Simulation summary

With r2SCAN+rVV10, we obtain for a surface Ru atom (bonded to 9 Ru, and to Ru of the adsorbate; level with the adsorbate-free surface's top heavy atom; one of 2 alike) beside reacted RuCp2 (split into C10H9Ru (on Ru) and H (on Ru)) on bare Ru(0001) (coverage 0.99 per nm²) (remark: other products may be lower) a shortest Ru–Ru bond of 2.57 Å, a longest Ru-Ru bond distance of 2.73 Å and a Ru–Ru bond length to the adsorbate of 2.84 Å.